Simulation summary

Q: What does r2SCAN give for PtZrH (P4/nmm)?
A: The nearest neighbours (Zr–H) is 2.13 Å and the nearest neighbours (Zr–Pt) is 2.77 Å.

Task: estimate the r2SCAN+rVV10 result for Rb3NaAu2Bi2 (Pm).
Answer: hole mass (at 2° from [101]) 1.2 m_e, hole mass (along b) 1.6 m_e and hole mass (at 9° from [10−1]) 3.0 m_e